## free-standing (111) slab of polar orthorhombic (Pca21) HfO2 with 5 cation layers, polar axis c, with 1 NH3 taken up on each face per 45 Å² cell
LDA on r²SCAN+rVV10 geometries results
remark: not checked against measurements; sensitive to the arrangement of H
vacuum level at the polarization's positive face minus that at its negative face: -1.78 eV

## free-standing (011) slab of polar orthorhombic (Pca21) ZrO2 with 8 cation layers, polar axis c, with 1 HF taken up on each face per 38 Å² cell
LDA on r²SCAN+rVV10 geometries results
remark: not checked against measurements; it may have no barrier to the lower form; sensitive to the arrangement of H; only metastable
vacuum level at the polarization's positive face minus that at its negative face: -1.67 eV